First-principles data

Compound	Symmetry	Case	Method	Result
Cd3ZnSe4	Pm	-	GLLB-SC	orientationally averaged effective hole mass (harmonic average) 0.320 m0
thortveitite-type Cd2V2O7	-	biaxially strained by -3.6% in the (001) plane, cell otherwise fixed	DFT-r2SCAN	orientationally averaged effective hole mass (harmonic average) 1.791 m0; average in-plane stress (σ_xx + σ_yy)/2 (tensile > 0) -8.242 GPa
Ruddlesden-Popper Sr2SnO4	I4/mmm, No. 139	-	WC	orientationally averaged effective hole mass (harmonic average) 1.357 m0
CdSc2S4 thiospinel	-	-	optB88-vdW	orientationally averaged effective hole mass (harmonic average) 0.444 m0